{"formula": "vapor-phase exchange reaction [Rh(acac)(cod)] + SiH2I2 → [Rh(cod)I] + SiH2IOC(CH3)(CHC(CH3)(O))", "case": "acac: acetylacetonate, cod: 1,5-cyclooctadiene", "xc": "PBE0-D3(BJ)//ωB97X-D3(BJ)", "remark": "not checked against measurements", "ΔH‡(298 K) relative to separated reactants on the singlet surface [kJ mol⁻¹]": 38.9}
{"formula": "the transition state of the gas-phase protolysis IrCl3 + H2O2 → Ir(OOH)Cl2 + HCl", "case": "triplet path", "xc": "ωB97X-D3(BJ)", "imaginary frequency ν‡ (absolute value) [cm^-1]": 644, "q_Hirshfeld (first reactant fragment) [e]": 0.00, "net spin population on the first reactant fragment": 1.82}